Calculated properties

optB88-vdW on rev-vdW-DF2 geometries predicts that an ordered monolayer of the carboxylic acid C11H5F17O2 (R-COOH → RCOO* + ½ H2, R = 1H,1H,2H,2H-perfluorodecyl) on bare Ti(0001) (remark: not checked against measurements; r2SCAN+rVV10's magnetism here may be an artefact; a small difference, which magnifies errors; at one density or more, a carboxylate has bent over, and binds through its carbon too; at one density or more, without spin, though the layer may be magnetic) has a reaction energy per added molecule (on going from 2.25 to 2.69 per nm², negative if favourable) of -6.6 eV and a reaction energy per added molecule (on going from 2.69 to 3.37 per nm², negative if favourable) of -5.9 eV.

PBEsol ΔSCF on r2SCAN geometries gives a B-on-N antisite neighboring a C dopant on a N site (BN–CN) in h-BN in P6<sub>3</sub>/mmc (at the measured lattice, charge +3, atom: B with 1 C at 1.54 Å, 2 N at 1.54 to 1.57 Å and 1 B at 1.93 Å, part of the defect) (remark: such values missed their lab check, which had only other elements) a core-level B 1s binding-energy shift (relative to the perfect crystal) of 3.98 eV.

rev-vdW-DF2 predicts that the reaction Si2H6* → 2 SiH3* on Rh(111) precovered with 1.3 hfac per nm² (1.57 nm² cell, hfac: hexafluoroacetylacetonate) (remark: this method missed its lab check on clean surfaces' barriers; the path may rise further; only an estimate, as no saddle converged; further bonds break past the saddle) has a reverse activation barrier from the separately adsorbed products of 4.80 eV and an energy of the transition state relative to the gas-phase reactant of -0.12 eV.

HSE06 ΔSCF on r2SCAN geometries predicts that an O atom (neighbours In at 2.07 Å (which has 5 O), In at 2.13 Å (6 O), In at 2.15 Å (6 O), In at 2.54 Å (4 O); 3.6 Å from the defect) at an O vacancy holding one H (charge -1; as H on metal; the missing O was bonded to 1 In and 2 Ga; nearest metals Ga at 1.7 Å, In at 1.8 Å, Ga at 2.1 Å, Ga at 3.0 Å and Ga at 3.5 Å) in a-InGaZnO (In:Ga:Zn = 2:3:1) (remark: not checked against measurements; a learned potential made the glass; the structure isn't a minimum in HSE06; metals trap two of the electrons, and in HSE06 such forms are almost never as stable as charge +1; includes a lasting rearrangement of the glass; without the cell's charged background, about 0.2 eV higher per unit of positive charge) has a core-level O 1s binding-energy shift (relative to its element's mean in the defect-free film) of -0.61 eV.

r2SCAN+rVV10//rev-vdW-DF2 predicts that Al(CH<sub>3</sub>)<sub>2</sub>ClI* → Al(CH<sub>3</sub>)<sub>2</sub>I* + Cl* on Al/Cu-terminated θ-CuAl<sub>2</sub>(101) (remark: the same calculation in rev-vdW-DF2 missed its lab check) has an activation barrier from the adsorbed reactant of 0.22 eV.

CCSD(T)//ωB97X-D3(BJ) predicts that gaseous Ru(CO)3(OH2) (name: aquatricarbonylruthenium) (remark: not checked against measurements) has a vertical ionization energy of 7.84 eV, an adiabatic ionization energy of 6.97 eV, a vertical electron affinity of 0.53 eV, an adiabatic electron affinity (the anion is in loosely held pieces) of 1.17 eV and an anion vertical detachment energy (the anion is in loosely held pieces) of 2.43 eV.

ωB97X-D3(BJ) gives an intermediate of the gas-phase ligand exchange Ni(C2H5)Cl + Zn(C2H5)2 → Ni(C2H5)2 + Zn(C2H5)Cl (singlet, with both the old and the new bonds) a Ni-Cl distance (bond that the reaction breaks) of 2.26 Å, a Ni-Cl Mayer bond order (bond that the reaction breaks) of 0.51, a Zn-C distance (bond that the reaction breaks) of 2.27 Å, a Zn-C Mayer bond order (bond that the reaction breaks) of 0.36, a Ni-C distance (bond that the reaction forms) of 1.97 Å and a Ni-C Mayer bond order (bond that the reaction forms) of 0.67.

r2SCAN meta-GGA predicts that an O atom (bonded to 2 Ga and 1 Zn; 2.60 Å from the defect) at an O vacancy holding two H (charge 0; as two H on metals; the missing O was bonded to 2 In and 2 Zn; nearest metals In at 2.2 Å, In at 2.2 Å, Zn at 2.4 Å, Zn at 3.1 Å and Zn at 3.1 Å) in amorphous In-Ga-Zn oxide (In:Ga:Zn = 2:1:3) (remark: not checked against measurements; a learned potential made the glass; with the core hole its sign may differ) has an initial-state O 1s binding-energy shift (relative to its element's mean in the defect-free film) of 0.09 eV and an initial-state O 1s binding-energy shift (relative to the same atom without the defect) of -0.09 eV.

r2SCAN meta-GGA gives MgZnO<sub>2</sub>, Pmc2₁ phase, with 6.25% of Zn replaced by Ge (1.3 × 10^21 cm^-3) (ordered (non-random) alloy, ordered array of neutral dopants, undoped-host r2SCAN cell, site point group Cs, SOC off) (remark: not checked against measurements; another form is close in energy, and other methods may prefer it) a computed mean energy of the second-lowest impurity band in the gap (above the valence band edge) of 1.52 eV, a computed bottom of the second-lowest impurity band in the gap (above the valence band edge) of 1.35 eV, a computed top of the second-lowest impurity band in the gap (above the valence band edge) of 1.57 eV, a filling of the second-lowest impurity band in the gap of 100 %, a share on Ge of the second-lowest impurity band in the gap of 25 % and a share on Ge's neighbors of the second-lowest impurity band in the gap of 50 %.

RPBE//r2SCAN+rVV10 gives the ligand transfer F* + B(CH3)3 → CH3* + BF(CH3)2, which hands CH3 to a top Al atom (originally bonded to 3 O and 3 F) on fluorinated α-Al2O3(0001), with 15.3 F per nm² (1.37 nm² cell) (remark: not checked against measurements) an adsorption energy before reaction (negative if bound) of 0.22 eV and a reaction energy (from the separated reactants to the separated products, in the surface's lowest form found) of 1.46 eV.

HSE06 + one-dimensional multiphonon theory gives a C dopant on an O site (CO) in hexagonal La<sub>2</sub>O<sub>3</sub> (spin-polarized, total moment 0 μB at charge state +4 and 1 μB at charge state +3, not the lowest-energy structure but a metastable one at charge state +4) (remark: one charge is never the lowest (negative U); the host also self-traps holes; the repulsion is overstated; such values missed their lab check badly, and real capture can be far faster) a direct multiphonon capture cross-section at 300 K (hole capture at charge +3) of 5.4e-24 cm², a direct multiphonon capture cross-section at 450 K (hole capture at charge +3) of 2.6e-22 cm², a direct multiphonon capture coefficient at 300 K (hole capture at charge +3) of 4.2e-17 cm³/s and an activation energy of the capture cross-section near 300 K (hole capture at charge +3) of 0.25 eV.

TASK on r2SCAN geometries gives CdTe (F-43m) with N on 3.12% of the Te sites (4.5×10²⁰ cm⁻³) (periodic array of neutral dopants, at the undoped r2SCAN+rVV10 lattice, no spin-orbit coupling) (remark: not checked against measurements) a shift on doping of the lowest level into which the conduction band edge splits of -0.253 eV, a spectral weight of the lowest level into which the conduction band edge splits of 82 %, a shift on doping of the second-lowest level into which the conduction band edge splits of 0.710 eV and a spectral weight of the second-lowest level into which the conduction band edge splits of 12 %.

r2SCAN molecular dynamics gives the recoil ejection of HfCl from the surface of hydroxylated monoclinic HfO2(001), with 7.6 bridging OH per nm², then modified (OH replaced by Cl: 1.9 per nm²) (outward-normal kick to HfCl (5× Hf-O surface bonds, Hf at −2.25 Å relative to the highest atom), 1.06 nm² cell area, 0 K, one trajectory, 20.37 eV recoil, fragment comprising the kicked atoms and ligands that remained bound to them, less any that dissociated) (remark: may be off, as the trajectory didn't conserve energy well) a rise of the departing fragment (at 119.05 fs) of 3.52 Å, a rise of the departing fragment (at 146.44 fs) of 4.00 Å, a rise of the departing fragment (at 177.94 fs) of 4.50 Å, a rise of the departing fragment (at 209.44 fs) of 5.01 Å, a rise of the departing fragment (at 237.94 fs) of 5.50 Å and a rise of the departing fragment (at 267.94 fs) of 6.01 Å.

r2SCAN meta-GGA predicts that a Ga-on-As antisite neighboring Li in an interstitial position (Ga<sub>As</sub>–Li<sub>i</sub>) in zinc blende GaAs (charge -1, atom: As with 4 Ga at 2.45 to 2.54 Å and 1 Li at 2.56 Å, 2.6 Å from the defect) has a Bader charge of As (ground state) of -0.80 e and a change in the Bader charge of As (from the perfect crystal) of -0.13 e.

r2SCAN meta-GGA predicts that a Zn dopant on a Cu site neighboring an O-site vacancy (ZnCu–VO) in cuprite Cu<sub>2</sub>O (charge -1, atom: O with 3 Cu at 1.84 to 1.86 Å and 1 Zn at 2.01 Å, 2.0 Å from the defect) has a Bader charge of O (ground state) of -1.13 e and a change in the Bader charge of O (from the perfect crystal) of -0.03 e.

HISS predicts that a Si-on-C antisite neighboring a C-site vacancy (SiC–VC) in 4H-SiC (C_k–C_k site pair, M(q = +2) = 0 μ_B, M(q = +1) = 1 μ_B) (remark: such values missed their lab check) has a relaxation energy (charge +2, from the geometry of charge +1) of 0.64 eV, a Huang Rhys factor (charge +2, from the geometry of charge +1) of 16, an effective phonon energy (charge +2, along the +2/+1 configuration coordinate) of 36 meV, a relaxation energy (charge +1, from the geometry of charge +2) of 0.57 eV, a Huang Rhys factor (charge +1, from the geometry of charge +2) of 14 and an effective phonon energy (charge +1, along the +2/+1 configuration coordinate) of 36 meV.

optB88-vdW//rev-vdW-DF2 predicts that the elementary step H<sub>2</sub>O* → OH* + H* on Cl-covered Mo(110) with 5.3 preadsorbed Cl atoms per nm² (A = 1.12 nm²) (remark: not checked against measurements) has a reaction energy (each species adsorbed separately) of -1.05 eV.

binary-encounter-Bethe (BEB) theory on G0W0 levels//ωB97X-D3(BJ) predicts that gaseous SeCl(NHMe) (name: chloro(methylamido)selenium) (remark: not checked against measurements) has a total electron-impact ionization cross section at 10 eV of 0.221 Å², a total electron-impact ionization cross section at 12 eV of 0.911 Å², a total electron-impact ionization cross section at 15 eV of 2.63 Å², a total electron-impact ionization cross section at 20 eV of 5.70 Å², a total electron-impact ionization cross section at 30 eV of 9.85 Å² and a total electron-impact ionization cross section at 50 eV of 13.0 Å².

(RPA+rSE)@PBEsol//r2SCAN+rVV10 predicts that the reaction OH(surface) + HBr(g) → Br(surface) + H2O(g) on hydroxylated m-ZrO<sub>2</sub> (001) surface, bridging OH density 7.5 nm⁻², following replacement of 7.5 OH nm⁻² by Br (cell area 1.07 nm²) (remark: not checked against measurements; rSE may overbind here) has a mean reaction energy (from zero up to this coverage) of 0.08 eV.

DFT-LDA gives antipolar orthorhombic (Pbca) HfO2 with Ba on 6.25% of the cation sites and compensating vacancies on 3.12% of the O sites (clamped to the polar phase's (111) plane at -2% biaxial strain, in its own lowest orientation, one quasi-random Hf30Ba2O62 cell) (remark: not checked against measurements) a shortest edge of the pseudocubic cell of 4.916 Å, a middle edge of the pseudocubic cell of 5.037 Å and a longest edge of the pseudocubic cell of 5.192 Å.

ωB97M-V/SMD//B3LYP-D4 gives the aqueous cleavage of the Ge-Ge bond of Ge(GeH3)2(OH)-GeH3 (a cluster model of germanium) by OH⁻ with N(CH3)4⁺ (3 further explicit waters, etchant at 1 mol/L, its parts already together, direct path with no adduct) (remark: this method missed its lab check; ωB97M-V's barriers for Ge and SiGe are far above those from measured etch rates) a gas-phase electronic part of the Gibbs energy barrier at 25 °C of -25.8 kJ/mol, a continuum solvation part of the Gibbs energy barrier at 25 °C of 42.7 kJ/mol, a zero-point part of the Gibbs energy barrier at 25 °C of -2.9 kJ/mol, a thermal enthalpy part of the Gibbs energy barrier at 25 °C of -0.7 kJ/mol and an entropic (-TΔS) part of the Gibbs energy barrier at 25 °C of 60.1 kJ/mol.

LAK on r2SCAN geometries predicts that the metal atom (of those within 4 Å) whose 1s level changes most at an O vacancy (charge +2) in a-InGaZnO (In:Ga:Zn = 3:1:2) (remark: such values missed their lab check, which had only other elements; a learned potential made the glass; some sites aren't minima in HSE06; some sites include a lasting rearrangement of the glass) has a size of the quadrupole coupling C_Q of ¹¹⁵In (mean over 17 sites where that is In) of 266 MHz, a size of the quadrupole coupling C_Q of ¹¹⁵In (lowest of 17 sites where that is In) of 81 MHz, a size of the quadrupole coupling C_Q of ¹¹⁵In (highest of 17 sites where that is In) of 402 MHz, a scatter (1σ) of the size of the quadrupole coupling C_Q of ¹¹⁵In (over 17 sites where that is In) of 86 MHz and a size of the quadrupole coupling C_Q of ¹¹⁵In (mean over the 11 sites where it's bonded to 5 O) of 276 MHz.

detailed balance with unit sticking on optB88-vdW//rev-vdW-DF2 gives Al(CH<sub>3</sub>CH(CH<sub>2</sub>)CH<sub>3</sub>)F<sub>2</sub>/NiAl(100) (Al-terminated) (remark: the same calculation in rev-vdW-DF2 missed its lab check on binding energies) a log10 of the desorption rate constant in s⁻¹ (200 °C) of -10.6, a log10 of the desorption rate constant in s⁻¹ (300 °C) of -5.6 and a log10 of the desorption rate constant in s⁻¹ (400 °C) of -2.1.

PBEsol ΔSCF on r2SCAN+rVV10 geometries predicts that a Ti atom (in C6H16N2Ti; bonded to 2 N, and to 2 O of the surface) of the adsorbed product of the step O-H* + O-Ti(NEtMe)3* → (O)2Ti(NEtMe)2* + HNEtMe (earlier: Ti(NEtMe)4 binds at O-H and loses NEtMe as HNEtMe) on TiO<sub>2</sub>(001) (anatase, hydroxylated, terminal OH at 4.7 nm⁻²) (at a coverage of 0.78/nm²) (remark: its lab check passed, but had no case like this; the real surface's full reconstruction is left out; its calibration, in a metal, may not carry over; the product may have lower forms; less sure for a transition metal in a compound) has a core-level Ti 2p3/2 binding energy (from the vacuum level of the adsorbate-free surface, calibrated to one measured line) of 461.52 eV.